Calculated properties

La6PdIn3 (P21/m) by DFT-r2SCAN => theoretical band gap 0.00 eV
Ba2SrCu (Cmcm) by r2SCAN+rVV10 => theoretical band gap 0.00 eV
La<sub>8</sub>Ir<sub>4</sub>Pd (C2/m, monoclinic) by DFT-r2SCAN => theoretical band gap 0.00 eV
Sr<sub>6</sub>N<sub>3</sub>HI<sub>2</sub> (P-3m1, trigonal) by DFT-HSE06 => theoretical band gap 2.87 eV